DFT results

- HfNbZr2Ti2N6 (Amm2): DFT (PBEsol) DOS near E_F (about ±0.4 eV) 0.391 states/eV per atom, ΔH_mix relative to HfZrTiN3 (I4mm) and NbZrTiN3 (I4mm) 2.195 meV atom⁻¹
- C5 Hf1 Nb2 Ta2 (Cm, No. 8), neutral Nb vacancy (site 2 of 2), 30-atom supercell: r²SCAN+SOC DOS near E_F (about ±0.4 eV) 0.252 states/eV per atom